Within DFT (r2SCAN), N on O's site in amorphous InGaZnO4 of low density (5.53 g/cm³) (at an O site originally bonded to Zn at 1.82 Å, Ga at 1.90 Å, In at 2.21 Å, In at 2.49 Å) (remark: a learned potential made the glass; not checked against measurements, and a related check on crystals missed; the RPA puts such levels lower in energy; one site in one model) is found to have a transition level (1+/1-) below Ec of 1.23 eV.